| compound | system | functional | remark | NQCC C_Q for ¹⁷O [MHz] |
|---|---|---|---|---|
| amorphous InGaZnO4 (cooled at 3 K/ps) | O atom (bonded to 1 In, 1 Ga and 1 Zn; 2.66 Å from the defect) at interstitial H (charge -1; as a hydroxyl; nearest metals Zn at 2.4 Å, Ga at 2.5 Å, In at 2.6 Å, In at 2.7 Å and Zn at 3.0 Å) | HSE06 on r2SCAN geometries | such values missed their lab check; a learned potential made the glass; it may ionize in a larger cell; metals trap two of the electrons, and in HSE06 such forms are almost never as stable as charge +1; includes a lasting rearrangement of the glass | 2.46 |